[LAK] barium aluminum germanide (BaAl2Ge2) [No. 139], r2SCAN-relaxed structure: product ρλ of resistivity and mean free path (constant mean free path, along a) = 52.0 ×10⁻¹⁶ Ω m², product ρλ of resistivity and mean free path (constant mean free path, along c) = 59.9 ×10⁻¹⁶ Ω m², product ρλ of resistivity and mean free path (constant mean free path, from the conductivity's mean over directions) = 54.4 ×10⁻¹⁶ Ω m²